{"compound": "gas-phase DEA reaction VO(OH)3 + e⁻ → V(OH)3⁻ + O", "method": "CCSD(T)//ωB97X-D3(BJ)", "remark": "not checked against measurements; a large triples correction", "thermochemical threshold energy at 0 K [eV]": 5.66}
{"compound": "the gas-phase dissociative ionization e⁻ + MnCl(CO) → MnCl + CO⁺ + 2 e⁻", "method": "PBE0-D3(BJ)//ωB97X-D3(BJ)", "remark": "not checked against measurements", "thermochemical threshold energy at 0 K [eV]": 14.72}
{"compound": "the gas-phase dissociative electron attachment e⁻ + CuCp(PH3) → CuCp⁻ + PH3", "method": "B2GP-PLYP-D3(BJ)//ωB97X-D3(BJ)", "remark": "not checked against measurements; a structure keeps a stray imaginary mode", "thermochemical threshold energy at 0 K [eV]": 1.16}
{"compound": "gas-phase dissociative electron attachment e⁻ + HfF(NMe2)3 → Hf(NMe2)3 + F⁻", "method": "PBE0-D3(BJ)//ωB97X-D3(BJ)", "remark": "not checked against measurements", "thermochemical threshold energy at 0 K [eV]": 3.69}
{"compound": "gas-phase DEA reaction SnHF + e⁻ → SnF⁻ + H", "method": "ωB97M-V//ωB97X-D3(BJ)", "remark": "not checked against measurements", "thermochemical threshold energy at 0 K [eV]": 1.49}
{"compound": "the gas-phase dissociative ionization e⁻ + IrCp(NCMe) → IrCp + MeCN⁺ + 2 e⁻", "system": "NCMe: acetonitrile", "method": "ωB97M-V//ωB97X-D3(BJ)", "remark": "not checked against measurements", "thermochemical threshold energy at 0 K [eV]": 13.55}
{"compound": "electron-induced cleavage of a free AlH(OH2) molecule into neutral AlH, the H2O⁺ fragment ion and 2 outgoing electrons", "method": "B2GP-PLYP-D3(BJ)//ωB97X-D3(BJ)", "remark": "not checked against measurements; a structure keeps a stray imaginary mode", "thermochemical threshold energy at 0 K [eV]": 12.83}
{"compound": "the gas-phase dissociative ionization e⁻ + MgCp(SH) → Mg(SH) + Cp⁺ + 2 e⁻", "method": "CCSD(T)//ωB97X-D3(BJ)", "remark": "not checked against measurements", "thermochemical threshold energy at 0 K [eV]": 12.06}
{"compound": "gas-phase dissociative ionization e⁻ + GaMe2(hfac) → GaMe2 + hfac⁺ (rearranged) + 2 e⁻", "system": "hfac: hexafluoroacetylacetonato", "method": "PBE0-D3(BJ)//ωB97X-D3(BJ)", "remark": "not checked against measurements", "thermochemical threshold energy at 0 K [eV]": 14.85}
{"compound": "gas-phase ion-pair formation e⁻ + SnMe3(NCO) → SnMe2(NCO)⁺ + CH3⁻ + e⁻", "method": "ωB97M-V//ωB97X-D3(BJ)", "remark": "not checked against measurements", "thermochemical threshold energy at 0 K [eV]": 9.87}
{"compound": "the gas-phase dissociative electron attachment e⁻ + FeCp(NH2) → Fe(NH2) + Cp⁻", "method": "B2GP-PLYP-D3(BJ)//ωB97X-D3(BJ)", "remark": "not checked against measurements; a ground state's spin is unsure", "thermochemical threshold energy at 0 K [eV]": 1.87}
{"compound": "gas-phase dissociative electron attachment e⁻ + HfCp2F → HfCpF + Cp⁻", "method": "r2SCAN-D4//ωB97X-D3(BJ)", "remark": "not checked against measurements", "thermochemical threshold energy at 0 K [eV]": 2.77}